First-principles data

At the r2SCAN level, InCa2 [Pnma] shows a permittivity at 633 nm (ε1) of -5.3 and a permittivity at 633 nm (ε2) of 15.
According to r2SCAN, BaGa2Si2 [Cmcm] has an electrons per atom (filled shells, Si 3p) of 3.0 and a band centre from the Fermi level (filled shells, Si 3p) of -3.50 eV.
At the r2SCAN level, AmCaLi6O6 [P-31c] shows a nearest neighbours (Li–O) of 1.95 Å, a nearest neighbours (Am–O) of 2.25 Å and a nearest neighbours (Ca–O) of 2.37 Å.
At the r2SCAN level, Sc3Mg2Rh [Cmmm] shows a reflectance (450 nm) of 43 %, a reflectance (550 nm) of 53 %, a reflectance (633 nm) of 58 % and a reflectance (650 nm) of 58 %.
At the r2SCAN level, Ti4CoRh3 [P4/mmm] shows a permittivity at 633 nm (ε1) of 2.7 and a permittivity at 633 nm (ε2) of 16.
According to r2SCAN, AgMg4Sc5 [P4/mmm] has a magnetic moment of 0.03 μB/atom.
According to r2SCAN, Ca2Ni2Sn [Immm] has a mean Bader charge (Ca) of 1.32 e, a mean Bader charge (Ni) of -0.88 e and a mean Bader charge (Sn) of -0.87 e.
At the r2SCAN+rVV10 level, TiSnSe3 [Pnma] shows a distance to the next valence band of 0.07 eV.
According to r2SCAN, Ir-193 Mossbauer data on BiIrZr [F-43m] has an isomer shift against Ir metal (Ir) of 0.26 mm/s and a quadrupole splitting (Ir) of 0.00 mm/s.
According to HSE06, CeCaTl2Se4 [P2/m] has a calculated band gap of 0.83 eV.
At the r2SCAN+U+rVV10 level, Tl2MnBr3F [Immm] shows a magnetic moment of 0.00 μB/atom.
At the r2SCAN level, AuPdFe [Cmcm] shows an electrons per atom (filled shells, Fe 3d) of 6.5, a band centre from the Fermi level (filled shells, Fe 3d) of -3.37 eV, an electrons per atom (filled shells, Pd 4d) of 9.4, a band centre from the Fermi level (filled shells, Pd 4d) of -3.09 eV, an electrons per atom (filled shells, Au 5d) of 9.7 and a band centre from the Fermi level (filled shells, Au 5d) of -4.81 eV.